First-principles data

## gaseous InMe(OiPr)⁻, singlet, anion of: isopropoxo(methyl)indium
ωB97X-D3(BJ) results
net Hirshfeld charge on the In atom: -0.05 e
Hirshfeld (stockholder) charge of the coordinated methyl group: -0.41 e
net Hirshfeld charge on the OiPr ligand: -0.54 e

## gaseous InMe2(nBu), name: butyldimethylindium
ωB97X-D3(BJ) results
net Hirshfeld charge on the In atom: 0.57 e
stockholder (Hirshfeld) charge on each methyl ligand: -0.20 e
Hirshfeld charge on the butyl ligand: -0.16 e

## gaseous In(CH2SiMe3)Cl2, name: dichloro(trimethylsilylmethyl)indium
ωB97X-D3(BJ) results
net Hirshfeld charge on the In atom: 0.59 e
Hirshfeld charge on the trimethylsilylmethyl ligand: -0.03 e
net charge on each Cl atom from Hirshfeld population analysis: -0.28 e

## gaseous InFI2, name: fluorodiiodoindium
ωB97X-D3(BJ) results
net Hirshfeld charge on the In atom: 0.58 e
net Hirshfeld charge on the F atom: -0.36 e
net charge on each I atom from Hirshfeld population analysis: -0.11 e

## gaseous InMe(OtBu)⁻, singlet, anion of: (tert-butoxo)(methyl)indium
ωB97X-D3(BJ) results
net Hirshfeld charge on the In atom: -0.03 e
Hirshfeld (stockholder) charge of the coordinated methyl group: -0.40 e
sum of Hirshfeld atomic charges over the tert-butoxido ligand: -0.57 e

## gaseous InOI, name: iodooxoindium
ωB97X-D3(BJ) results
net Hirshfeld charge on the In atom: 0.62 e
net Hirshfeld charge on the O atom: -0.54 e
net Hirshfeld charge on the I atom: -0.08 e

## gaseous In(acac), name: (acetylacetonato)indium
ωB97X-D3(BJ) results
net Hirshfeld charge on the In atom: 0.31 e
Hirshfeld charge on the acac ligand: -0.31 e

## gaseous In(SiCl3)Cl2⁺, doublet, cation of: dichloro(trichlorosilyl)indium
ωB97X-D3(BJ) results
net Hirshfeld charge on the In atom: 0.68 e
Hirshfeld charge on the trichlorosilyl ligand: 0.51 e
Hirshfeld charge of each terminal chlorine attached directly to the central indium: -0.10 e
unpaired spin population on indium from Hirshfeld analysis: 0.22
Hirshfeld spin population on the trichlorosilyl ligand: 0.58
Hirshfeld spin on each terminal Cl bound directly to the central In: 0.1

## gaseous InCl2(dmae)⁻, doublet, anion of: dichloro(2-dimethylaminoethoxo)indium
ωB97X-D3(BJ) results
net Hirshfeld charge on the In atom: 0.32 e
lowest Cl Hirshfeld atomic charge: -0.45 e
highest net charge on an individual chlorine atom from Hirshfeld population analysis: -0.42 e
Hirshfeld charge on the 2-dimethylaminoethoxo ligand: -0.45 e
unpaired spin population on indium from Hirshfeld analysis: 0.65
lowest Hirshfeld spin population on a single Cl atom: 0.10

## gaseous InH2(tBu)⁻, doublet, anion of: (tert-butyl)dihydridoindium
ωB97X-D3(BJ) results
net Hirshfeld charge on the In atom: -0.09 e
Hirshfeld charge of each terminal hydrogen attached directly to the central indium: -0.23 e
net Hirshfeld charge on the tert-butyl fragment: -0.45 e
unpaired spin population on indium from Hirshfeld analysis: 0.77
Hirshfeld spin on each terminal H bound directly to the central In: 0.05
Hirshfeld spin population on the tert-butyl ligand: 0.12

## gaseous InMe3(PH3)⁻, doublet, in loosely held pieces, anion of: trimethyl(phosphine)indium
ωB97X-D3(BJ) results
net Hirshfeld charge on the In atom: 0.08 e
unpaired spin population on indium from Hirshfeld analysis: 0.74

## gaseous InH2(OH2)⁻, singlet, in loosely held pieces, anion of: aquadihydridoindium
ωB97X-D3(BJ) results
net Hirshfeld charge on the In atom: -0.29 e